We ran r2SCAN+rVV10 on a loss peak (mostly the antisymmetric B-O stretch of OH bonded to B) in the infrared difference spectrum (after less before, reacting groups only, field normal to the surface, 20 cm-1 line width) of the step B-O-H* + HfCl4 → B-O-HfCl3* + HCl (earlier: BCl3 binds at O-H and loses Cl as HCl, then H2O replaces the grafted group's Cl with OH, releasing HCl (twice)) on hydroxylated α-cristobalite SiO<sub>2</sub>(101) (single silanols, 4.9 OH/nm²) (cell area 1.6 nm²) (remark: not checked against measurements; the product may have lower forms) and found that its infrared intensity lost (per cell, as that of one line of the same height) is 9.9 km/mol. When a loss peak (mostly the N-H stretch of hydrogen-bonded NH bonded to two Si; the lower in wavenumber of 2 such) in the infrared difference spectrum (after less before, reacting groups only, field normal to the surface, 20 cm-1 line width) of the step N-H* + N-Hf(NH2)3* → (N)2Hf(NH2)2* + NH3 (earlier: HfCl4 binds at N-H and loses Cl as HCl, then NH3 replaces the grafted group's Cl with NH2, releasing HCl (three times)) on β-Si<sub>3</sub>N<sub>4</sub>(0001) (NH<sub>2</sub>: 6.0 nm⁻², NH: 6.0 nm⁻²) (cell area 1.5 nm²) is calculated with r2SCAN+rVV10 (remark: not checked against measurements; the product may have lower forms), the infrared intensity lost (per cell, as that of one line of the same height) is 41 km/mol. We ran r2SCAN+rVV10 on a loss peak (mostly the O-H stretch of OH bonded to Ga and Mo) in the infrared difference spectrum (after less before, reacting groups only, field normal to the surface, 20 cm-1 line width) of the step O-MoO2Cl* + H2O → O-MoO2(OH)* + HCl (earlier: MoO2Cl2 binds at O-H and loses Cl as HCl) on OH-terminated amorphous InGaZnO<sub>4</sub> (6.9 OH nm⁻²) (cell area 1.2 nm²) (remark: not checked against measurements; one small patch, and a learned potential made the glass; the product may have lower forms) and found that its infrared intensity lost (per cell, as that of one line of the same height) is 4.2 km/mol.